Simulation summary

NiIn5 in I4/mcm | N12 | density of states within about 0.4 eV of the Fermi level 0.374 states/eV per atom
Ag5In4 in I4/mmm, No. 139 | PET-OMAD-S (machine-learned potential) (remark: without LO-TO splitting) | highest zone-center phonon frequency 154 cm-1
Ba2CaAu in Pmmn, No. 59, (100) biaxial strain, ε_∥ = -2.4%, ε_⊥ = 0 | DFT-LDA | theoretical band gap 0.00 eV
CuBi2PtO6 in R3, No. 146 | WC (remark: doubtful: it includes the strain energy of another functional's geometry) | formation energy -0.87 eV/atom
Pt5Cu2Al7 in Cmmm, No. 65, (001) biaxial strain, ε_∥ = -2.4%, ε_⊥ = 0 | r²SCAN | mean distance to the nearest neighbour 2.575 Å | shortest distance from Cu to its first shell of neighbours 2.560 Å | longest distance from Cu to its first shell of neighbours 2.828 Å
K2InSbI6 in R3, No. 146 | HSE | formation energy -0.97 eV/atom
LiGeBiTe3 in P3m1 | r²SCAN | mean electron effective mass 0.24 m_e
Cr3Sn in Pm-3n, No. 223, lattice fixed to that of Cr3Al | AM05 | density of states within about 0.2 eV of the Fermi level 0.795 states/eV per atom | largest spin moment on one atom 0.000 μB
Pb5Bi2OSe in P4/mmm, on the lattice of Ba5Bi2OSe | r²SCAN | density of states within about 0.2 eV of the Fermi level 0.162 states/eV per atom
CoPt5Cu4 in P4/mmm, No. 123 | PET-OMat-S (machine-learned potential) | shear modulus (Hill average) 67.79 GPa | Young's modulus (Hill average) 181.4 GPa | elastic constant C11 309.2 GPa | elastic constant C12 112.0 GPa | elastic constant C13 155.5 GPa | elastic constant C33 220.6 GPa
Nb2S5 in C2/m, No. 12 | r²SCAN | volume 25.0 Å³/atom
MnHfF6 in R-3, No. 148 | MACE-MPA-0 (machine-learned potential) (remark: doubtful) | volume 17.9 Å³/atom